Computed values

Task: estimate the PBEsol ΔSCF on r2SCAN+rVV10 geometries result for a surface Ni atom (bonded to 4 Si, and to Sn of the adsorbate; 0.1 Å above the adsorbate-free surface's top heavy atom) beside reacted Sn(NMe2)4 (split into C6H18N3Sn (on Ni and Si) and C2H6N (on Si)) on NiSi(010) (clean surface, Pnma indexing, b = shortest axis) (adsorption density 0.44 nm⁻²) (remark: its lab check passed, but had no case like this; the thin slab distorts; the surface is metastable, as it has a lower form; its calibration, in a metal, may not carry over; other products may be lower).
Answer: core-level Ni 2p3/2 binding energy (from the Fermi level, calibrated to one measured line) 853.16 eV